Computed values

PET-OMAD-S (machine-learned potential) predicts that AgCu₅Pt₂ (space group I4/mmm) (remark: doubtful: the cell and its end members may not have kept one structure) has an enthalpy of mixing ΔH_mix from the Pm-3m end members PtCu₃ and PtAg₃ of 42.35 meV per atom.